{"formula": "VCrPt₆", "sg": "No. 123", "case": "+1.5% equibiaxial strain in (001)", "xc": "HSE06 hybrid DFT", "remark": "doubtful: the cells may be in different spin or electronic states, so their differences needn't come from the stated change", "total magnetic moment per atom [Bohr magnetons per atom]": 0.5}
{"formula": "Cd5Pb3S7Te", "sg": "Cm", "xc": "DFT (PBEsol)", "hole effective mass m_h* harmonically averaged over directions [m_0]": 1.049, "median energy of optical excitations [eV]": 4.228}
{"formula": "Pb3Be3S2Se4", "sg": "Cm", "case": "-0.75% uniaxial strain along [010]", "xc": "GLLB-SC", "remark": "doubtful", "electron effective mass m* [m_0]": 1.10}
{"formula": "V₂TiTa₂C₅", "sg": "No. 160", "xc": "SevenNet-l3i5 (machine-learned potential)", "stiffness matrix element C44 [GPa]": 189.5, "Voigt-Reuss-Hill Poisson ratio ν_VRH": 0.270, "aggregate compressional wave velocity V_P [km s⁻¹]": 7.350, "polycrystalline shear wave velocity [km s⁻¹]": 4.125, "Debye temperature derived from elastic moduli [K]": 630.7}
{"formula": "Ru2Ir9Co", "sg": "P4/mmm", "case": "+0.5% biaxial strain in the (100) plane", "xc": "DFT (PBEsol)", "remark": "doubtful", "maximum local spin moment [μB]": 0.656}
{"formula": "SnAg₂SbBi₂", "sg": "No. 8", "xc": "PET-MAD-S 1.6 (machine-learned potential)", "remark": "doubtful: it relaxed to a cell whose proportions differ from the given one's by over 8%", "bulk modulus B [GPa]": 63}
{"formula": "MgPo", "sg": "No. 216", "xc": "DFT (PBEsol)", "hole effective mass m_h* harmonically averaged over directions [m_0]": 0.219, "G_H [GPa]": 9.51, "Young's modulus (Voigt–Reuss–Hill average) [GPa]": 25.89, "stiffness matrix element C11 [GPa]": 38.73, "stiffness matrix element C12 [GPa]": 27.30}
{"formula": "Cd₅Mg₂Se₂Te₅", "sg": "No. 160", "xc": "SevenNet-l3i5+D3(BJ) (machine-learned potential)", "softest optical mode frequency at q = 0 (negative if unstable) [cm^-1]": 16.00}
{"formula": "ScZr5N6", "sg": "C2/m", "case": "at 4 GPa", "xc": "DFT (PBEsol)", "density of states within about 0.4 eV of the Fermi energy [states/eV per atom]": 0.280}
{"formula": "Nb₂Te₉", "sg": "No. 15", "xc": "HSE06+D3", "mean radius of the first coordination shell around the tellurium site [Å]": 2.780}
{"formula": "Ag₂CuPO₄", "sg": "No. 1", "case": "-1.6% strain applied along the [001] axis", "xc": "SevenNet-l3i5 (machine-learned potential)", "strain energy [meV per atom]": 0.491, "longitudinal stress in uniaxial tension (+) or compression (−) [GPa]": -0.751}
{"formula": "Mg₂SSe", "sg": "No. 141", "xc": "r2SCAN meta-GGA", "formation enthalpy [eV atom⁻¹]": -1.6}
{"formula": "C₃H₆CrN₂O₆", "sg": "No. 11", "xc": "DD-RSH-CAM", "calculated smallest direct gap [eV]": 4.961}
{"formula": "Rh₅Ge", "sg": "No. 12", "xc": "DFT (PBEsol)", "volume per atom [Å³/atom]": 14}
{"formula": "ScAgSe₂", "sg": "No. 164", "case": "+1.5% equibiaxial strain in (10-10)", "xc": "r2SCAN meta-GGA", "volume per atom [Å³/atom]": 22}
{"formula": "CsLiTlBi", "sg": "No. 160", "xc": "MS2", "hole effective mass m_h* harmonically averaged over directions [m_0]": 0.360}